Computed values

We ran r2SCAN+rVV10 on the (001) FeBaF5 surface (space group P2_12_12_1) (remark: about 1.3 eV more on a face of like energy) and found that its semilocal ionisation energy is 6.45 eV and its semilocal electron affinity is 3.87 eV.